First-principles data

Compound  System  Method  Remark  Result
α-cristobalite SiO2(101) at a single-silanol coverage of 4.9 groups/nm²  etch step (*O)SiF3 + H2(g) → *OH + SiHF3(g) (H2 breaking the last Si-O back bond; once the site has reacted with 2 HF), simulation box with 1.63 nm² in-plane area  r2SCAN+rVV10  -  Si-H distance at the transition state (a bond that the reaction forms) 1.65 Å; O-H distance at the transition state (a bond that the reaction forms) 1.22 Å; scissile H–H bond length in the transition-state geometry 1.03 angstrom; scissile Si–O bond length in the transition structure 1.93 angstrom; lower-bound value of the transition structure's imaginary frequency 1106 cm-1
Si(111) surface with each topmost Si atom bonded to one H atom  etch step (*Si)GeH2Cl → *SiH + GeHCl(g) (GeHCl leaving), simulation box with 1.15 nm² in-plane area  r2SCAN+rVV10  the saddle covers only part of the step  Si-H distance at the transition state (a bond that the reaction forms) 1.88 Å; scissile Ge–H bond length in the transition structure 1.71 angstrom; scissile Ge–Si bond length in the transition structure 2.41 angstrom; lower-bound value of the transition structure's imaginary frequency 384 cm-1